Simulation summary

[HSE06 hybrid DFT] CaLa2P [R-3m], (11-20) surface, 8.0 Å film: work function = 2.73 eV
[DFT (PBEsol)] C54 titanium digermanide(110) surface [No. 70], 6.5 Å film: work function = 4.55 eV
[r2SCAN meta-GGA] Fe2IrAl3(110) surface [No. 123], 8.2 Å film (remark: doubtful): work function = 4.74 eV
[DFT (PBEsol)] Pd2Au2Bi(100) surface [No. 127], 10.8 Å film: work function = 4.84 eV
[rev-vdW-DF2] HgSnBi2(11-20) surface [No. 166], 6.6 Å film: work function = 4.06 eV
[r2SCAN meta-GGA] TiPdCuIn(110) surface [No. 216], 6.7 Å film: work function = 4.43 eV
[rMS-RPBEl] WP4(001) surface [No. 15], 8.1 Å film: work function = 4.83 eV
[rev-vdW-DF2] ordered W0.5Mo0.5, (100) surface slab, about 8 Å thick, with Ta for the outermost Mo: work function = 4.30 eV
[DFT-LDA] WMo2Ru3 [P-6m2], (11-20) surface, 4.1 Å film: work function = 4.44 eV
[mBEEF] Zr4SnSe10, Sc incorporated on the Zr sublattice (site 1 of 2) in a sheet, 25% Sc (remark: doubtful): work function = 6.63 eV
[DFT-LDA] aluminum(001) surface [No. 225], 12.0 Å film: work function = 4.39 eV; vs experimental value: work function 4.41 eV (fcc, (001) face)
[HSE06 hybrid DFT] CaMn2NP, (100) film, about 7 Å thick (on the ordered crystal's own axes), with Zn for the outermost Mn (remark: doubtful): work function = 4.01 eV